First-principles data

When W3MoSe5Te3 [P3m1, #156] (shear strain of +1.5% between the [11-20] and [0001] directions) is calculated with GLLB-SC (remark: doubtful), the hole mass (harmonic mean over directions) is 0.759 m_e.